At the optPBE-vdW level, Hf1 Zn3 Zr2 in I4/mmm, #139 shows a computed energy band gap of 0.00 eV.